Calculated properties

Compound & Symmetry & System & Functional & Remark & Shear stress (true) at 1.4% applied shear strain [GPa] & Shear stress (true) at 3.5% applied shear strain [GPa] & Shear stress (true) at 7% applied shear strain [GPa] & Shear stress (true) at 10.5% applied shear strain [GPa] & Shear stress (true) at 14% applied shear strain [GPa] & Shear stress (true) at 17.5% applied shear strain [GPa] \\
\hline
CoAl & Pm-3m & under a constant hydrostatic tension of 2 GPa, in shear on (110) along [001], other stresses relaxed, stress and strain counted from the hydrostatic state & r2SCAN & run without spin, though a magnetic state lies lower at the highest stress & 2.24 & 5.55 & 10.8 & 15.3 & 19.1 & 21.9 \\